Simulation summary

- monoclinic MgSn2GeO4 in Pm, two-dimensional crystal, 2 layers thick: rVV10 (remark: doubtful) electron affinity 2.93 eV
- rock salt magnesium oxide, (110) facet, slab thickness = 9.0 Å: GGA-PBEsol electron affinity 2.79 eV; vs measured: MgO (rocksalt, Fm-3m): electron affinity = 0.85 eV (300 K)
- tetragonal NbNO in I4_1md, (110) facet, slab thickness = 5.6 Å: GGA-PBE electron affinity 4.46 eV
- Mg3SSeTe in P3m1, (11-20) surface, 4.2 Å film: GGA-PBEsol electron affinity 3.21 eV